First-principles data

Q: What does r²SCAN give for interstitial Co in alpha-Ga2O3 (R-3c)?
A: The Co–O nearest-neighbour bond length for charge +4 is 1.86 Å, the Co–O nearest-neighbour bond length for charge +3 is 1.91 Å and the Co–O nearest-neighbour bond length for charge +1 is 2.10 Å.

Q: What does r²SCAN give for interstitial Co in ZrO2 (Pca21) (remark: this charge state isn't settled)?
A: The Co–O nearest-neighbour bond length for charge +2 is 1.86 Å.

Task: estimate the HSE result for the point defect Co_Ba in tetragonal TiBaO₃ (remark: the perfect host is probably unstable at 0 K).
Answer: Co–O nearest-neighbour bond length for charge +3 1.84 Å, Co off-site displacement, q = +3 1.41 Å, Co–O nearest-neighbour bond length for charge +1 1.83 Å, Co off-site displacement, q = +1 1.44 Å, Co–O nearest-neighbour bond length for charge 0 2.02 Å and Co off-site displacement, q = 0 1.16 Å